formula	space group	system	theory	calculated band gap [eV]
PrOCl	#129	-	TPSS	0.2
ScAlN2	I41/amd	at 9 GPa	SCAN	1.4